Crystal & Space group & Case & Theory & Result \\
\hline
Al2SSe2 & Cc & +1% uniaxial strain along [001], other dimensions held & DFT-PBEsol & m$_e$* 0.22 m₀ \\
ScICl & P1, no. 1 & ε$_{biax}$ = +1.5% in the (001) plane & rev-vdW-DF2 & volume 28.9 Å³/atom \\
InAs$_4$Al$_2$N$_7$ & R3m, no. 160 & - & DFT-PBEsol & N(E) within ~0.4 eV of E$_F$ 0.207 states/eV per atom \\
SnCu$_2$Te$_3$ & Cc, no. 9 & ε_[001] = -3%, uniaxial & N12 & calculated energy gap 0.00 eV \\